According to DFT-PBEsol, Sn3Ag in #166 has an elastic constant C44 of 30.61 GPa. According to DFT-r2SCAN, RbKNa2SeS in Imm2 (remark: doubtful) has a hole mass (harmonic mean over directions) of 1.417 m_e. According to r²SCAN+D3(BJ)-ATM, ordered Zr0.75Ti0.25O2 in #215 (+1.6% biaxial strain in the (001) plane) has a calculated band gap of 3.8 eV. According to DFT-HSE06, WAlInO6 in #163 (+2% biaxial strain in the (0001) plane) has a calculated band gap of 3.9 eV. At the DFT-r2SCAN level, VTa3C2 in #6 (on the lattice of Ta3NbC2) shows an electron-phonon coupling constant λ of 0.221 and an electrons' mean free path at 300 K of 10.64 nm. According to rigid-ion Morse (force field), ordered Mg0.5Zn0.5O in #141 (-0.75% biaxial strain in the (001) plane) has an energy relative to the unstrained cell of 1.136 meV/atom and a mean in-plane stress, positive in tension of -2.666 GPa. At the DFT-PBEsol level, CuPdRhTi in #47 shows a bulk modulus of 210 GPa. At the HSE03 level, CuVTi2 in #131 shows a volume of 14 Å³/atom. At the DFT-HSE06 level, Cd3Mg2S2Se3 in #160 shows a calculated smallest direct gap of 2.041 eV. At the r²SCAN+SOC level, SnPb5Si2 in Amm2 shows a formation energy of 0.3 eV/atom. According to DFT-HSE06, Na2YAsO4 in P2/m (remark: without LO-TO splitting) has a highest zone-center phonon frequency of 527 cm-1. At the MACE-MPA-0 (machine-learned potential) level, Sc2Si2S7 in #12 shows a formation energy of -1.0 eV/atom.